DFT results

Sc4BiAs2 in P2_1/m by HSE06 => mean density of states in a window of roughly ±0.4 eV centred on E_F 0.435 states/eV per atom
NbNi8 in I4/mmm, (100) slab, 15.0 Å thick by PBEsol => specific surface energy 2.80 J/m²
Sr2CaAu in Cmcm, Y substituting for Ca (YCa), 1 out of 6 by OFR2 => ΔE_sub 0.44 eV
YAuCuIn in F-43m by PBEsol => ΔE_f -0.53 eV per atom
SnGeO4 in C2/m, (001) surface, 7.4 Å film by PBEsol => conduction band minimum below the vacuum level 5.82 eV
Zr3As2 in Pnma by WC => mean density of states in a window of roughly ±0.4 eV centred on E_F 0.554 states/eV per atom
LiNbO3-type zinc metatitanate, Pb substituting for Zn (PbZn), 1 out of 8 by PBEsol => ΔE_sub 1.87 eV
Sc3Ir2Ni in P-3m1, Ru substituting for Ir (RuIr) (site 2 of 3), 1 out of 12 by HSE06 => ΔE_sub 0.60 eV
MgRhCu2 in P4/mmm, neutral Cu-on-Rh antisite, 32-atom cell, from the pure elements by r2SCAN+D3(BJ) => formation energy 0.32 eV
PbBi2Po4 in R-3m, neutral Pb-on-Bi antisite defect (PbBi), 28-atom supercell, elemental reference states by HSE06 (remark: doubtful: it includes the strain energy of another functional's geometry) => formation energy 0.18 eV
Hg2NbF6 in P-31m, (10-10) slab, 17.3 Å thick by PBEsol => mean density of states in a window of roughly ±0.2 eV centred on E_F 0.119 states/eV per atom
Pb4SeTe3 in Pm, neutral Se-on-Te antisite defect (SeTe) (site 2 of 3), 32-atom supercell, elemental reference states by BLYP (remark: doubtful: it includes the strain energy of another functional's geometry) => formation energy -0.57 eV
Sr2Cu4GaSn3 in P-4m2, neutral interstitial Xe (Xe_{i}), calculated in a cell of 30 atoms by HSE06 => mean density of states in a window of roughly ±0.4 eV centred on E_F 0.289 states/eV per atom
SnSiO3 in Cmcm by r2SCAN+D3(BJ) => cell volume per atom 11.5 Å3/atom
TiNb5Mo6 in Immm, neutral Ti-on-Mo antisite defect (TiMo) (next to 7 Nb and 1 Ti), calculated in a cell of 24 atoms by r2SCAN => mean density of states in a window of roughly ±0.4 eV centred on E_F 0.904 states/eV per atom
NbW3S6Te2 in Cm, neutral vacant S site (VS) (site 4 of 6), 24-atom supercell, elemental reference states by HSE06+D3(BJ) (remark: doubtful: it includes the strain energy of another functional's geometry) => formation energy 4.55 eV